DFT-r2SCAN predicts that CuHg2InS4 in Pmn2_1 has an electronic density of states N(E_F) with SO coupling of 0.001 per eV per atom.
DFT-r2SCAN gives Sr2LaIrO6 in P2_1/c an electronic density of states N(E_F) with SO coupling of 0.19 per eV per atom.